DFT results

GGA-PBEsol gives MgCdTe2 (space group P3m1, no. 156) (+1.6% biaxial strain in the (0001) plane, other dimensions held) an average nearest-neighbor distance of 2.825 Å, a minimum distance from Mg to its nearest neighbors of 2.820 Å and a distance from magnesium to the furthest atom in its first coordination sphere of 2.821 Å.

PBE+D3(BJ) predicts that ZrHfCl8 (space group P2, no. 3) (remark: doubtful) has an electron band mass of 6.95 m_e.

SCAN gives In3PSb2 (space group Cmcm) (remark: doubtful: it includes the strain energy of another functional's geometry) a formation energy from the elements of 0.00 eV/atom.

GGA-PBEsol predicts that Ca2HfPbO6 (space group P4/mmm) (on the lattice of Ca2TiPbO6) has an average nearest-neighbor distance of 2.163 Å and an average distance from the Hf site to its 6 nearest neighbors of 2.001 Å.

GGA-PBEsol predicts that SnPb (space group Pm-3m, no. 221) (remark: doubtful) has a Fermi-surface average of vF of 11.86 10⁵ m/s and a total energy with respect to the P4/mmm structure of -96.60 meV per atom.

GGA-PBE gives NiSiAs (space group F-43m, no. 216) a volume per atom of 15.5 Å³ per atom.

GGA-PBE predicts that AlGa2In3P6 (space group Cm, no. 8) has an average distance from the P site to its 4 nearest neighbors of 2.484 Å.

GGA-PBE gives Au3Pd (space group Pmmn) (on the lattice of Au3In) an average nearest-neighbor distance of 2.951 Å and an average distance from the Pd site to its 12 nearest neighbors of 2.989 Å.